First-principles data

cubic ordered HgTe0.75Se0.25 (space group P-43m, #215), As substituting for Se (As_Se), 1 out of 4 by PBEsol => substitution energy 0.80 eV